First-principles data

- ScPt5In2 intermetallic (space group I4/mmm), -1.5% biaxial strain in the (001) plane: r2SCAN meta-GGA volume 16.5 Å³ per atom